{"compound": "Sr-doped antipolar o-HfO₂ (Pbca), Sr on 3.12% of cation sites, 1.56% compensating and 3.12% uncompensated V_O as fractions of O sites", "system": "stress-free, one quasi-random Hf31SrO61 cell", "method": "DFT (r2SCAN)", "remark": "not checked against measurements", "computed band gap (counting any defect levels) [eV]": 1.00}
{"compound": "interstitial H near the interface of Hf0.5Zr0.5O2/SiO2 on Si(001)", "system": "0.7 Å into the amorphous SiO2 from interface 2, the first interface of SiO2 with Hf0.5Zr0.5O2, bonded to 1 O at charge +1, bonded to 1 Si at charge -1, Fermi level at the VBM of Si, against H2 molecules", "method": "hybrid DFT (HSE06)", "remark": "one site in one model; includes a wider rearrangement of the stack; its depth differs with its charge; not checked against measurements", "defect formation energy E_f for q = -1 [eV]": 0.25}
{"compound": "second transition state in the aqueous cleavage of the Si-H bond of SiH(SiH3)2-H (a cluster model of silicon) by HF", "system": "4 further explicit waters, etchant at 1 mol/L, associative path; at this point: Si-H breaks and 2 H transfers", "method": "ωB97M-V/SMD//B3LYP-D4", "WBI of the Si–H bond to the leaving group": 0.42, "net atomic charge of the silicon centre from intrinsic atomic orbitals [e]": 0.55, "IAO charge on the leaving H [e]": -0.29}
{"compound": "elementary step (CH₃)₂NNH₂* → CH₃N(CH₂)NH₂* + H* on Ru(0001) precovered with 1.9 cyclopentadienyl groups per nm²", "system": "1.59 nm² cell", "method": "r²SCAN+rVV10//rev-vdW-DF2", "remark": "the same calculation in rev-vdW-DF2 missed its lab check on clean surfaces' barriers; the clean surface's cell may differ in width", "ΔΔE_TS (covered − clean, each vs. gas phase) [eV]": 0.70}
{"compound": "hydroxylated h-La₂O₃(0001) slab carrying 10.0 OH groups per nm²", "system": "band of the O-H stretch of weakly hydrogen-bonded OH bonded to three La (2 modes per cell) at the reacting site after the step O-H* + MoO2Cl2 → O-MoO2Cl* + HCl, 1.2 nm² cell", "method": "rev-vdW-DF2", "remark": "such values missed their lab check in r2SCAN+rVV10; one of several forms of this termination; the product may have lower forms", "ω_harm (intensity-weighted mean) [cm-1]": 3629}
{"compound": "clean cubic TaN(100) in a distorted geometry", "system": "Cl atom (bonded to Ta of the surface) of the adsorbed product of the step MoO2Cl2 → MoO2Cl* + Cl*, coverage 0.65 per nm²", "method": "RPBE ΔSCF on r²SCAN+rVV10 geometries", "remark": "not checked against measurements; the thin slab distorts; the surface is metastable, as it has a lower form; the program warned about the relaxation's electronic state; the slab is probably too thin, so it may be 0.4 eV off; the product may have lower forms", "Cl 2p3/2 binding energy shift relative to Cl bonded to Mo in gas-phase MoO₂Cl₂ (work function of the adsorbate-free surface added) [eV]": -4.97}
{"compound": "AlAs", "space_group": "F-43m", "system": "recoiling As atom, bonded to 4 Al, 144-atom cell at 0 K, kicked along [0.75 0.4 1], 54° from pointing at a bonded neighbour, on a line that passes 1.4 Å from the As atom 3.8 Å ahead, one trajectory after a recoil of 17.2 eV", "method": "r²SCAN molecular dynamics", "recoil atom displacement after 60.27 fs [Å]": 3.07, "recoil atom displacement after 92.13 fs [Å]": 3.90, "recoil atom displacement after 134.41 fs [Å]": 4.71, "recoil atom displacement after 201.93 fs [Å]": 5.39, "recoil atom displacement after 304.2 fs [Å]": 6.00, "recoil atom displacement after 450.29 fs [Å]": 5.27}
{"compound": "the reaction AlH3(N(CH3)3)* → AlH2(N(CH3)3)* + H* on Al-terminated γ-TiAl(110) precovered with 3.7 N(CH3)2 per nm²", "system": "1.37 nm² cell", "method": "harmonic transition-state theory on rev-vdW-DF2", "remark": "this method missed its lab check on clean surfaces' barriers; the layer rearranges into a higher form than its reference, and a lower one may exist; an adsorbed state may be short-lived; may be too fast, as any rise to the separated fragments isn't counted", "log10(k1/s⁻¹), forward step, T = 200 °C": 12.9, "log10(k1/s⁻¹), forward step, T = 300 °C": 12.9, "log10(k1/s⁻¹), forward step, T = 400 °C": 13.0}
{"compound": "non-crystalline Al₂O₃ carrying 7.2 OH per nm² of surface", "system": "Si atom (bonded to 4 O) of intact adsorbed Si(OEt)4, coverage 0.45 per nm²", "method": "r²SCAN on r²SCAN+rVV10 geometries", "remark": "one small patch, and a learned potential made the glass; the surface is metastable, as it has a lower form", "net Bader charge of the silicon atom in the ground state [e]": 3.20, "QTAIM charge of Si in the presence of the core hole, including the hole's charge [e]": 3.41, "adsorbate Bader electron gain in the core-hole state (overstates charge transfer)": 0.09}
{"compound": "ZB AsGa", "system": "hydrogen-selenium pair (Hᵢ–Se_As), charge +1, spin 1/2, about C3v symmetry, nucleus: Se with 1 H at 1.76 Å and 3 Ga at 2.52 to 2.53 Å, part of the defect and with the most spin", "method": "r²SCAN on HSE06 geometries", "remark": "this charge is never the stable one", "N↑ − N↓ in the atom's Voronoi cell [electrons]": 0.359}
{"compound": "oxidation of the Si-Si bond in the silicon cluster model Si(SiH₃)₃-SiH₃ by aqueous H₂O₂/HF", "system": "3 further explicit waters, etchant at 1 mol/L, its parts already together, multistep oxidation", "method": "r²SCAN-D4/SMD//B3LYP-D4", "remark": "this method missed its lab check", "Gibbs free energy barrier at 25 °C (largest rise from the reactants or any preceding minimum) [kJ mol⁻¹]": 89.5, "log10 k (Eyring, per bond, k in s⁻¹, 25 °C, 1 M preassociated etchant)": -2.9}
{"compound": "interstitial O at the Σ3 (112)[1-10] symmetric tilt grain boundary in diamond-cubic Si", "system": "charge 0, one solute atom per 1.45 nm²", "method": "DFT (r2SCAN)", "remark": "not checked against measurements", "E_seg at the most stable segregation site, relative to an interstitial site in bulk Si (negative if bound) [eV]": -0.77}
{"compound": "the gas-phase ligand exchange Al(CH3)2Cl + SiH(CH3)3 → AlH(CH3)Cl + Si(CH3)4", "method": "ωB97X-D3(BJ)", "internuclear separation of the reacting Al–C bond in the first reactant [Å]": 1.94, "Mayer bond order (MBO) of the reactive Al–C bond in the first reactant": 1.10, "Hirshfeld charge of Al in the first reactant [e]": 0.58, "second reactant's reacting Si–H bond length [Å]": 1.49, "Mayer bond order of the reacting Si-H bond in the second reactant": 0.94, "Hirshfeld charge on Si in the second reactant [e]": 0.36}
{"compound": "unpassivated Pt(111) surface", "system": "reaction Ti(NMe2)4 → Ti(NMe2)3* + NMe2* (dissociative adsorption), 1.07 nm² cell", "method": "rev-vdW-DF2//r²SCAN+rVV10", "remark": "not checked against measurements; its electronic state is in doubt", "energy of adsorption before reaction, with negative values for bound states [eV]": -2.80, "energy change from the separated reactants to the product, at the best site located [eV]": -2.77}
{"compound": "non-crystalline Al₃O₃N", "system": "reaction Al-O + H2 → Al-H + H-O of one molecule with one Al-O bond, lowest found in a search over such bonds", "method": "r²SCAN on r²SCAN+rVV10 geometries", "remark": "the same calculation in r2SCAN+rVV10 missed its lab check on reaction energies; a learned potential made the glass; the search is unsure in glasses with a metal; the attacked bond doesn't fully break", "reaction energy relative to the gas-phase molecule and the pristine glass (negative = exothermic) [eV]": 0.39}
{"compound": "HfZrO4", "space_group": "P21", "system": "Pt on Zr's site, an ordered alloy", "method": "hybrid DFT (HSE06)", "lowest stable charge state q [e]": -4}
{"compound": "2H-AlN", "system": "cerium incorporated on the aluminum sublattice (Ce_Al), neutral, 1 unpaired electron, 1e20 defects/cm³, averaged over directions", "method": "HSE06 (partly with r²SCAN force constants) + T-matrix and Boltzmann transport", "remark": "the same calculation in r2SCAN missed its lab check; leaves out scattering by the defect's spin or reorientation", "lattice thermal conductivity κL at 200 K [W/m·K]": 136, "lattice thermal conductivity κL at 400 K [W/m·K]": 90.1, "lattice thermal conductivity κL at 600 K [W/m·K]": 67.6}
{"compound": "amorphous InGaZnO₄ surface carrying 6.9 × 10¹⁴ OH/cm²", "system": "band of the C-N stretch of NH bonded to C and Si (mixed with the rock of CH3 bonded to C; Si-N stretch of NH bonded to C and Si; one mode per cell) at the reacting site before the step O-H* + O-SiH2(NHtBu)* → (O)2SiH2* + tBuNH2 (earlier: SiH2(NHtBu)2 binds at O-H and loses NHtBu as tBuNH2), 1.2 nm² cell", "method": "DFT (PBEsol)", "remark": "not checked against measurements; one small patch, and a learned potential made the glass; rough, from few k-points", "in-plane IR intensity per cell (x + y) [km/mol]": 96}
{"compound": "amorphous ternary oxide containing indium and zinc in a mole ratio of 1 to 1", "system": "O atom (bonded to 2 In and 2 Zn; 3.39 Å from the defect) at an O vacancy holding one H (charge -1; as H on metal; the missing O was bonded to 1 In and 2 Zn; nearest metals Zn at 1.7 Å, In at 1.9 Å, Zn at 2.0 Å, Zn at 3.1 Å and Zn at 3.4 Å)", "method": "LAK on r²SCAN geometries", "remark": "such values missed their lab check; a learned potential made the glass; it may ionize in a larger cell; metals trap two of the electrons, and in HSE06 such forms are almost never as stable as charge +1", "oxygen-17 quadrupolar coupling C_Q [MHz]": -1.24}
{"compound": "Ni₂Si", "space_group": "#62", "system": "yttrium incorporated on the silicon sublattice (Y_Si), rich limits set by the pure elements or spontaneous vacancies, ignoring other compounds", "method": "DFT (r2SCAN)", "remark": "not checked against measurements", "Y impurity formation energy in the Ni-rich limit, referenced to bulk Y [eV]": 0.59, "Y impurity formation energy in the Si-rich limit, referenced to bulk Y [eV]": 2.17}
{"compound": "4H-SiC", "space_group": "P63mc", "system": "Mg on Si's site next to Si on C's site, 4H polytype, charge -1, spin 1/2, on the quasi-cubic site of C and the quasi-cubic site of Si, about C3v symmetry, nucleus: C with 4 Si at 1.92 to 1.95 Å and 1 Mg at 2.41 Å, 4.82 Å from the atom with the most spin", "method": "DD-PBE0 on HSE06 geometries", "A_iso(¹³C) [MHz]": 22.7, "¹³C anisotropic hyperfine parameter b (A∥ = a + 2b) [MHz]": 0.31, "N↑ − N↓ in the atom's Voronoi cell [electrons]": 0.005}
{"compound": "Pd₂Si", "space_group": "#189", "system": "vacancy-mediated migration of beryllium, on Pd's site, paired with a vacancy of Pd", "method": "optB86b-vdW on r²SCAN geometries", "remark": "not checked against measurements; the whole cell distorts, so it may depend on the cell's size; activation energies built on it missed their lab check", "activation energy for migration within the (001) plane [eV]": 0.95, "upper-bound activation energy for migration in three dimensions [eV]": 1.08, "peak energy of the highest impurity–vacancy exchange step, measured from the most strongly bound impurity–vacancy pair [eV]": 0.52}
{"compound": "non-crystalline In–Ga–Zn oxide with [In]:[Ga]:[Zn] = 1:1:4", "system": "O atom (bonded to 1 Ga and 2 Zn; 3.10 Å from the defect) at an O vacancy (charge 0; the missing O was bonded to 1 In, 1 Ga and 2 Zn; nearest metals Ga at 1.6 Å, Zn at 1.7 Å, In at 2.1 Å, Zn at 2.6 Å and Ga at 3.3 Å)", "method": "HSE06 on r²SCAN geometries", "remark": "such values missed their lab check; a learned potential made the glass", "oxygen-17 quadrupolar coupling C_Q [MHz]": 5.62}
{"compound": "α-GeSe", "space_group": "Pnma", "system": "Pd on Ge's site", "method": "r²SCAN+rVV10", "d_min(Pd–Ge), q = 0 [Å]": 2.48, "distance of the Pd atom from the lattice site, charge 0 [Å]": 1.44, "d_min(Pd–Ge), q = -1 [Å]": 2.45, "distance of the Pd atom from the lattice site, charge -1 [Å]": 1.47, "d_min(Pd–Ge), q = -2 [Å]": 2.48, "distance of the Pd atom from the lattice site, charge -2 [Å]": 1.17}
{"compound": "Ge-O bond breaking by HF(aq) plus H₃O⁺(aq) in SiGe modeled as a GeH(SiH₃)₂-OH cluster", "system": "3 further explicit waters, etchant at 1 mol/L, its parts already together, associative path", "method": "LC-ωPBE-D3(BJ)/SMD//B3LYP-D4", "remark": "this method missed its lab check; rough, as its top isn't a saddle", "Gibbs free energy barrier at 25 °C (largest rise from the reactants or any preceding minimum) [kJ mol⁻¹]": 14.7, "log10 k (Eyring, per bond, k in s⁻¹, 25 °C, 1 M preassociated etchant)": 10.2}
{"compound": "the gas-phase ligand exchange SnCl4 + GeH4 → SnHCl3 + GeH3Cl", "method": "PBE0-D3(BJ)//ωB97X-D3(BJ)", "remark": "not checked against measurements", "enthalpy barrier at 298 K with respect to the free reactants on the singlet potential energy surface [kJ mol⁻¹]": 130.7}
{"compound": "rutile GeO₂", "space_group": "#136", "system": "diffusion of interstitial molybdenum, path: the lowest for long-range travel along one line, charge +2", "method": "DFT (PBEsol)", "remark": "not checked against measurements", "Em [eV]": 1.84}
{"compound": "α-quartz O₂Si", "space_group": "#154", "system": "hafnium-hafnium pair (Hf_Si–Hf_Si), charge -1, spin 1/2, about C1 symmetry", "method": "r²SCAN on HSE06 geometries", "total spin population on the Hf atoms [electrons]": 0.63, "total spin population on the O atoms [electrons]": 0.36, "total spin population on the Si atoms [electrons]": 0.01}
{"compound": "bixbyite O₃Y₂", "system": "tin incorporated on the yttrium sublattice (Sn_Y), charge 0, spin 1/2, on the Y site with 6 O at a mean 2.28 Å, about S6 symmetry, nucleus: Y with 6 O at 2.25 to 2.33 Å, 4.0 Å from the atom with the most spin, mean of 6 alike", "method": "hybrid DFT (HSE06)", "remark": "this charge is never the stable one; the isotropic part lacks core polarization", "isotropic hyperfine constant a of yttrium-89 [MHz]": -3.38, "⁸⁹Y dipolar hyperfine coupling constant T (A∥ = A_iso + 2T) [MHz]": -0.28}
{"compound": "amorphous ternary oxide containing indium and zinc in a mole ratio of 2 to 1", "system": "O atom (of a hydroxyl; neighbours In at 2.25 Å (which has 6 O), In at 2.29 Å (6 O), In at 2.30 Å (6 O); H at 0.983 Å; 0.98 Å from the defect) at interstitial H (charge +1; as a hydroxyl; nearest metals Zn at 2.4 Å, In at 2.5 Å, In at 2.6 Å, In at 2.7 Å and Zn at 2.8 Å)", "method": "LAK on r²SCAN geometries", "remark": "such values missed their lab check; a learned potential made the glass", "oxygen-17 quadrupolar coupling C_Q [MHz]": -5.51, "asymmetry parameter of the nuclear quadrupole interaction": 0.49}
{"compound": "gas-phase Ru(p-cymene)(chd) + OH ⟶ Ru(cyclo[C(CH(CH₂)(CH₃))CHCHC(CH₃)CHCH])(chd) + H₂O", "system": "chd: 1,3-cyclohexadiene, cymene: p-cymene", "method": "transition-state theory with Eckart tunneling on PBE0-D3(BJ)//ωB97X-D3(BJ)", "remark": "not checked against measurements", "log10 of the high-pressure-limit rate constant (cm³ molecule⁻¹ s⁻¹) at 100 °C": -11.2, "log10 of the high-pressure-limit rate constant (cm³ molecule⁻¹ s⁻¹) at 200 °C": -11.6, "log10 of the high-pressure-limit rate constant (cm³ molecule⁻¹ s⁻¹) at 300 °C": -11.8, "log10 of the high-pressure-limit rate constant (cm³ molecule⁻¹ s⁻¹) at 400 °C": -12.0}
{"compound": "the reaction HCHO* → HCO* + H* on Ir(111) precovered with 7.8 Cl per nm²", "system": "1.03 nm² cell", "method": "optB88-vdW//rev-vdW-DF2", "remark": "the same calculation in rev-vdW-DF2 missed its lab check on clean surfaces' barriers; the layer rearranges into a higher form than its reference, and a lower one may exist; the search may have missed a lower arrangement of the layer; the clean surface's value is doubtful", "ΔΔE_TS (covered − clean, each vs. gas phase) [eV]": 0.85}